Computed values

A 2D form of 3R-MoS₂ (4-layer slab) was studied in optB86b-vdW, where its average electron effective mass equals 0.73 mₑ.
Within r2SCAN meta-GGA, N substituting for O (site 6 of 10) in Ta3VO10 in Pm (10% N) is found to have a net spin magnetic moment per cell of 1 μ_B.
Within DFT (PBE), PtNi₂ in Immm, #71 is found to have an E_f of -0.07 eV per atom.
Within DFT (PBEsol), ZnCdAl₄Se₈ in C2, #5 is found to have an average electron effective mass of 0.18 mₑ.
Within r2SCAN meta-GGA, the neutral Luᵢ defect in LaY₂LuO₆ in P3m1, #156 (30 atoms/cell) is found to have a calculated maximum gap around the Fermi energy of 3.081 eV and a calculated electronic gap between occupied and empty levels of 0.000 eV.
The Hg_Ga defect (site 5 of 5) in GaVC₂ in P1, #1 (substitution level 1/10) was studied in DFT (PBEsol) (remark: doubtful), where its cell parameter along the b axis equals 5.575 Å.
Within DFT (PBEsol), HfNb₂VC₄(112̄0) in R3m, #160 (film thickness 6.3 Å) is found to have a density of electronic states g(E) within roughly 0.2 eV on either side of the Fermi level of 0.452 states/eV per atom.
A slab cut parallel to the (100) plane of Cu₃Si (roughly 7 angstroms thick) was studied in DFT (PBE), where its vacuum work function equals 4.59 eV.
Within DFT (PBEsol), Pb4Se3Te in C2/m is found to have a cell volume per atom of 29.5 Å³ per atom.
Al3P2As in Imm2 was studied in PET-OMat-S (machine-learned potential), where its incompressibility equals 77 GPa.
Within DFT (PBEsol), SrPbNiWO₆ in F4̄3m, #216 is found to have an E_f of -1.96 eV per atom.
ScTaB₂(1 0 0) in Pmn2₁, #31 (film thickness 7.8 Å) was studied in DFT (PBEsol), where its vacuum work function equals 3.67 eV.